DFT results

crystal, case, method, remark, result
V_O with 2 added H near the a-HfO2/a-InGaZn4O7 interface, 1.0 Å into the amorphous HfO2 from interface 1, DFT-r2SCAN, one site in one model; one charge is only metastable; the passivant doesn't stay bonded at the defect; the defect moves or rebonds away from this site; its depth differs with its charge; the same calculation in HSE06 missed its lab check, "E(+4/0) − EV, with EV of amorphous InGaZn4O7 2.17 eV"
a free-standing (001) film of 2 cation layers cut from monoclinic (P21/c) ZrO2, bare, one-shot HSE06 on r2SCAN+rVV10 orbitals and geometries, not checked against measurements; it may have no barrier to the lower form; only metastable; the k-mesh can miss a band edge, energy from the valence band maximum to the vacuum level (average of both surfaces) 7.91 eV; electron affinity χ (two-surface average) 2.90 eV; computed energy gap (counting any surface states) 5.01 eV
a regular Zn-O bond near the interface of amorphous SiO2 on amorphous InGaZnO4, "0.6 Å into the amorphous SiO2 from interface 1, total charge 0, reaction: among the atoms of Zn-O + NH3, a step that breaks In-O, In-O, Zn-O, Zn-O, Zn-O, Si-N and N-H and forms In-O, Zn-N, Zn-O, Zn-N and O-H", DFT-HSE06, one path at one site in one model; may include a change elsewhere in the stack; not checked against measurements, "initial-state energy on the reaction path, measured from the bare neutral site and isolated NH3 -0.48 eV; final-state energy on the reaction path, measured from the unreacted neutral site and isolated NH3 1.95 eV"
WSe2/In2S3 heterobilayer with polar α-In2Se3-type In2S3, "2×2 on √3×√3 cells, rotated by 30°, the polar layer strained to fit, the polar layer's dipole away from WSe2, which lies on its sixfold side", optB86b-vdW, "not checked against measurements; rough, as the gap is nearly or fully closed", "valence band maximum of WSe2 relative to the vacuum level below the polar layer -4.297 eV; conduction band discontinuity, Ec(WSe2) − Ec(polar layer) 1.641 eV; conduction band edge Ec of WSe2 with respect to the vacuum level beneath the polar layer -2.660 eV"
amorphous In-Ga-Zn oxide (In:Ga:Zn = 5:1:6), "O atom (bonded to 2 In and 1 Zn; 3.42 Å from the defect) at interstitial H (charge +1; as a hydroxyl; nearest metals Zn at 2.6 Å, Zn at 2.6 Å, In at 2.6 Å, Zn at 2.8 Å and Zn at 2.8 Å)", DFT-r2SCAN, such values missed their lab check; a learned potential made the glass; includes a lasting rearrangement of the glass, nuclear quadrupole coupling constant C_Q of ¹⁷O 4.94 MHz; quadrupole asymmetry parameter η 0.73
a-InGaZnO4 model prepared by cooling at 270 K/ps, "In atom (bonded to 6 O; 3.93 Å from the defect) at an O vacancy (charge 0; the missing O was bonded to 1 In, 1 Ga and 2 Zn; nearest metals Ga at 1.5 Å, In at 1.9 Å, Zn at 2.2 Å, Zn at 2.5 Å and In at 3.5 Å)", DFT-r2SCAN, not checked against measurements; a learned potential made the glass; with the core hole its sign may differ, "ΔEB(In 1s, initial state) with respect to the pristine-film In average 0.44 eV; defect-induced initial-state shift in the In 1s binding energy of the same atom -0.06 eV"
amorphous Al2O3 with 7.2 OH per nm², "In atom (bonded to 3 Cl, and to 3 O of the surface) of intact adsorbed InCl3, coverage 0.90 per nm²", r2SCAN ΔSCF on r2SCAN+rVV10 geometries, "its lab check passed, but had no case like this; one small patch, and a learned potential made the glass; the surface is metastable, as it has a lower form; its calibration, in a metal, may not carry over; a bond of the surface opens", binding energy Eb of the indium 3d5/2 level with respect to the vacuum level of the surface without adsorbates (calibrated to one measured line) 450.45 eV
N2H4 on α-quartz SiO2(0001) with 9.7 geminal silanols per nm², "coverage 0.70 per nm², intact", r2SCAN+rVV10, -, surface deformation energy 0.36 eV; adsorbate deformation energy 0.03 eV; E_int between the deformed adsorbate and surface -1.12 eV; non-local van der Waals contribution to the adsorption energy -0.15 eV; ΔZPE of adsorption 0.08 eV; highest normal-mode wavenumber of the adsorbate in the harmonic approximation 3549 cm^-1